Calculated properties

Within PBEsol, Pb<sub>K</sub> in K<sub>2</sub>AuMnBr<sub>6</sub> (potassium gold manganese bromide) in P-1 (1 in 6) (remark: doubtful: the result may have an error that comes from the set-up or the analysis) is found to have an average distance from the dopant site to its 9 nearest neighbors of 3.322 angstrom.